Calculated properties

| Formula | Symmetry | Functional | Formation enthalpy [eV/atom] |
|---|---|---|---|
| RhPt2Ge3 | R-3c | r²SCAN | -0.46 |